Simulation summary

formula & space group & case & theory & remark & result \\
\hline
F3Pb(1 0 2) surface & P42/m, tetragonal & - & HSE06, as a correction to r2SCAN+rVV10 & - & IP (HSE06) 9.07 eV; EA (HSE06, most stable surface) 5.52 eV \\
Cs2K5SbTe2(0 0 1) surface & I4/mmm, tetragonal & - & HSE06, as a correction to r2SCAN+rVV10 & - & IP (HSE06) 2.31 eV; EA (HSE06, most stable surface) 0.61 eV \\
B6MoO12(3-1-21) surface & R-3, rhombohedral & - & HSE06, as a correction to r2SCAN+rVV10 & a learned potential puts a cut that couldn't be used 0.11 J/m² lower & IP (HSE06) 8.95 eV; EA (HSE06, most stable surface) 4.89 eV \\
AlAs2KLiRb(1 0 0) surface & Pbcm, orthorhombic & - & HSE06, as a correction to r2SCAN+rVV10 & - & IP (HSE06) 1.77 eV; EA (HSE06, most stable surface) -0.82 eV \\
langasite-type STGS(10-10) surface & - & against: SiC & HSE06, as a correction to r2SCAN & - & IP (HSE06) 8.03 eV; HSE06 electron affinity 2.23 eV \\
F6SnSr(11-20) surface & P-31c, trigonal & against: CdTe & HSE06, as a correction to r2SCAN+rVV10 & about 0.5 eV less on a face of like energy & IP (HSE06) 11.77 eV; HSE06 electron affinity 3.96 eV \\
NiV2O6 & C2/m & (-201) surface & HSE06, as a correction to r2SCAN+U+rVV10 & - & IP (HSE06) 9.91 eV; HSE06 electron affinity 6.37 eV \\
Mo3S20Se2(0001) surface & P1, triclinic & against: water & HSE06, as a correction to r2SCAN+rVV10 & - & IP (HSE06) 6.26 eV; HSE06 electron affinity 4.10 eV \\
nickel niobate(0 1 0) surface & Pbcn, orthorhombic & - & HSE06, as a correction to r2SCAN+U+rVV10 & about 0.9 eV less on a face of like energy & IP (HSE06) 8.72 eV; EA (HSE06, most stable surface) 4.62 eV \\
Ca2GaTaO6 & P21/c & (001) surface, against: SiC & HSE06, as a correction to r2SCAN & from the mean of two faces 2.0 eV apart; about 1.8 eV more on a face of like energy & IP (HSE06) 6.67 eV; HSE06 electron affinity 0.59 eV \\
CdLi2Se4Si(0 1 0) surface & Pmn21, orthorhombic & against: water & HSE06, as a correction to r2SCAN+rVV10 & - & IP (HSE06) 6.31 eV; HSE06 electron affinity 3.13 eV \\
scandium vanadate(1 1 0) surface & Pnma, orthorhombic & - & HSE06, as a correction to r2SCAN+rVV10 & - & IP (HSE06) 8.86 eV; EA (HSE06, most stable surface) 4.04 eV \\
Li2Se4SiZn(1 0 1) surface & I-42m, tetragonal & against: water & HSE06, as a correction to r2SCAN+rVV10 & about 1.9 eV less on a face of like energy & IP (HSE06) 6.41 eV; HSE06 electron affinity 3.54 eV \\
Pb2ThO4 & I4/mmm & (001) surface, against: GaAs & HSE06, as a correction to r2SCAN+rVV10 & - & IP (HSE06) 4.74 eV; HSE06 electron affinity 1.89 eV \\
K2Na2Bi2Si2O7(CO3)2 & C2 & (001) surface, against: Si & HSE06, as a correction to r2SCAN+rVV10 & - & IP (HSE06) 5.35 eV; HSE06 electron affinity 0.52 eV \\
C7FSi7(0001) surface & P-3m1, trigonal & - & HSE06, as a correction to r2SCAN+rVV10 & - & IP (HSE06) 8.50 eV; HSE06 electron affinity 6.27 eV \\
CrNb4O20SiV2(0 1 0) surface & Pm, monoclinic & - & HSE06, as a correction to r2SCAN+rVV10 & a learned potential puts a cut that couldn't be used 0.21 J/m² lower & IP (HSE06) 9.43 eV; EA (HSE06, most stable surface) 6.63 eV \\
FGaHN(0001) surface & P-3m1, trigonal & - & HSE06, as a correction to r2SCAN+rVV10 & - & IP (HSE06) 12.49 eV; EA (HSE06, most stable surface) 8.41 eV \\
CaCd2ClHHg2O5(1 0 0) surface & C2/m, monoclinic & - & HSE06, as a correction to r2SCAN+rVV10 & - & IP (HSE06) 7.44 eV; EA (HSE06, most stable surface) 4.18 eV \\
silver metaborate(1 1 0) surface & I-42d, tetragonal & - & HSE06, as a correction to r2SCAN+rVV10 & - & IP (HSE06) 6.75 eV; EA (HSE06, most stable surface) 3.81 eV \\
F8MnNi(0 0 1) surface & P-421m, tetragonal & - & HSE06, as a correction to r2SCAN+rVV10 & - & IP (HSE06) 11.97 eV; EA (HSE06, most stable surface) 8.84 eV \\
Rb2MgSiTe2Se2 & P-421m & (110) surface & HSE06, as a correction to r2SCAN+rVV10 & - & IP (HSE06) 3.58 eV; EA (HSE06, most stable surface) 0.88 eV \\
NiSnF8 & P-1 & (100) surface & HSE06, as a correction to r2SCAN+rVV10 & - & IP (HSE06) 12.16 eV; HSE06 electron affinity 8.76 eV \\
V2W8Mo2O35 & P-1 & (001) surface & HSE06, as a correction to r2SCAN+rVV10 & - & IP (HSE06) 9.32 eV; HSE06 electron affinity 6.96 eV \\
Br2O3Pb4(1 0 0) surface & Pbam, orthorhombic & against: water & HSE06, as a correction to r2SCAN+rVV10 & - & IP (HSE06) 6.12 eV; HSE06 electron affinity 3.56 eV \\
CuF4Sr(0 0 1) surface & Pnma, orthorhombic & - & HSE06, as a correction to r2SCAN+rVV10 & - & IP (HSE06) 7.99 eV; EA (HSE06, most stable surface) 3.54 eV \\
Al5Si4C4N5 & P3m1 & (11-20) surface & HSE06, as a correction to r2SCAN+rVV10 & - & IP (HSE06) 4.83 eV; HSE06 electron affinity 3.47 eV \\
Bi2O8Se2(0 0 1) surface & P21/c, monoclinic & - & HSE06, as a correction to r2SCAN+rVV10 & - & IP (HSE06) 9.43 eV; HSE06 electron affinity 5.26 eV \\
SbO(AsO4) & P21/c & (110) surface & HSE06, as a correction to r2SCAN+rVV10 & - & IP (HSE06) 8.95 eV \\
Na2SrTeI2 & I4/mmm & (001) surface, against: InP & HSE06, as a correction to r2SCAN+rVV10 & - & IP (HSE06) 5.19 eV; HSE06 electron affinity 1.99 eV \\
F3O4SSb(1 1 0) surface & P213, cubic & - & HSE06, as a correction to r2SCAN+rVV10 & - & IP (HSE06) 10.95 eV; EA (HSE06, most stable surface) 5.54 eV \\
Ba4Cu2FMgO5ScTe2(0 0 1) surface & P4/nmm, tetragonal & - & HSE06, as a correction to r2SCAN+rVV10 & - & IP (HSE06) 1.69 eV; EA (HSE06, most stable surface) -0.41 eV \\